Computed values

1. an NbOI2-type monolayer of NbOF2, relaxed from a polar start: r2SCAN+rVV10 (remark: this method missed its lab check; another form is lower than the polar one) polar displacement of the metal sublattice along the M–O chain axis 0.083 Å